Computed values

formula; space group; system; method; remark; result; lab value
Ge₂Ti₂W; P4/mbm, no. 127; Nᵢ⁰, 30-atom cell, from the pure elements; rev-vdW-DF2; doubtful: it includes the strain energy of another functional's geometry; formation energy -1.30 eV; -
C₆NbTa₃V₂; P3m1, no. 156; v_{C}⁰ (site 6 of 6), 48-atom cell; rev-vdW-DF2; -; density of states within about 0.4 eV of the Fermi level 0.398 states/eV per atom; -
SrHf2N3; C2/m; Cl substituting for N (4-fold site), 1 in 15; r²SCAN+SOC; doubtful: it includes the strain energy of another functional's geometry; substitution energy 3.13 eV; -
RhSbZn; F4̄3m, no. 216; Si_{Sb}, 1 in 8; DFT (LDA); doubtful: it includes the strain energy of another functional's geometry; substitution energy -0.06 eV; -
indium phosphate (InPO₄); I4̄, no. 82; -; hybrid DFT (HSE06); -; calculated band gap 5.28 eV; InPO4 (Cmcm): band gap 3.8 eV
SiTiZr; P4/nmm, no. 129; (100) face, 7.5 Å film; DFT-PBEsol; -; work function 3.79 eV; -
Ge₃LaPt; I4mm, no. 107; (100) face, 4.5 Å film; TM; -; calculated band gap 0.00 eV; -
Hf₃Se₇TeZr; P3m1, no. 156; Br_{Se} (site 5 of 7), 1 in 21; HSE06+D3(BJ); doubtful: it includes the strain energy of another functional's geometry; substitution energy 0.07 eV; -
Ni2Cu; I41/amd; (001) surface, 20.9 Å film; PET-OMat-S (machine-learned potential); -; surface energy 2.05 J/m2; -
Hf₃OZr; P1, no. 1; Oᵢ⁰, 30-atom cell; DFT-PBEsol; -; density of states within about 0.4 eV of the Fermi level 0.598 states/eV per atom; -
Al₃Co₂Hf₃Rh; P6̄2m, no. 189; (101̄0) face, 5.9 Å film; MGGAC; -; calculated band gap 0.00 eV; -
As₃In₅PSb; C2, no. 5; Ge_{As} (site 2 of 3), 1 in 9; DFT-PBEsol; -; substitution energy 1.13 eV; -